Simulation summary

Ca2YCu3Ge3 (P-62m) / DFT (PBE) / ΔHf: -0.52 eV/atom